Simulation summary

When the complex formed by a Cd dopant on an In site and a P-on-In antisite defect in indium phosphide (InP) (charge +1, Cs symmetry, local vibrational mode: the highest of 9 found about its light atoms) is calculated with r²SCAN (remark: further local modes may be missing), the ω_harm is 395 cm^-1 and the harmonic frequency calculated in the 64-atom host supercell with one k-point is 397 cm^-1. When a gain peak (mostly the O-H stretch of hydrogen-bonded OH bonded to Ga and In; the lower in wavenumber of 2 such) in the infrared difference spectrum (after less before, reacting groups only, field normal to the surface, 20 cm-1 line width) of the step O-H* + MoO2Cl2 → O-MoO2Cl* + HCl on amorphous InGaZnO₄ with 6.9 OH/nm² (1.2 nm² supercell) is calculated with r2SCAN+rVV10 (remark: such values missed their lab check in r2SCAN+rVV10; one small patch, and a learned potential made the glass; the product may have lower forms), the harmonic vibrational wavenumber ν̃ is 3275 cm^-1.